Computed values

r²SCAN gives tetragonal Pt<sub>2</sub>Si [I4/mmm, no. 139] (remark: not checked against measurements) a bulk Sharvin conductance per unit area in the [001] direction at room temperature of 0.993 ×10¹⁵ S/m².
PBEsol + non-self-consistent spin-orbit coupling on rescaled r2SCAN geometries predicts that tetragonal Al<sub>3</sub>Zr [I4/mmm, no. 139] (ZrAl3 prototype, tI16) (remark: not checked against measurements) has a bulk Sharvin conductance per unit area in the [100] direction at room temperature of 0.441 ×10¹⁵ S/m².